Calculated properties

bare Ru(0001), intact adsorbed TiI4, coverage 0.99 per nm² / r²SCAN on r²SCAN+rVV10 geometries (remark: partly dissociated, with a bond stretched by over 18%; at best metastable, as a reacted form is lower) / adsorbate-modified work function 4.23 eV